## GeSi2N4 (space group Pm), neutral Si vacancy (site 1 of 4), 28-atom cell
DFT (PBE) results
remark: doubtful
total magnetization of the cell: 3.982 μ_B
largest local spin magnetic moment μ_spin: 0.626 μ_B

## SnAlN2H (space group P-6m2), neutral antisite Al on the Sn sublattice, 30-atom cell
DFT (PBEsol) results
remark: doubtful
total magnetization of the cell: 0.377 μ_B
largest local spin magnetic moment μ_spin: 0.044 μ_B